First-principles data

[r2SCAN] V2N (P-31m), dissolved Mo, rich limits set by the pure elements or spontaneous vacancies, ignoring other compounds (remark: this method missed its lab check; this route is in doubt): equilibrium activation energy Q for diffusion via V vacancies in the V-rich limit, measured from its lowest-energy site = 5.25 eV, equilibrium activation energy for diffusion by the V vacancy mechanism, relative to its most stable site (N-rich limit) = 3.61 eV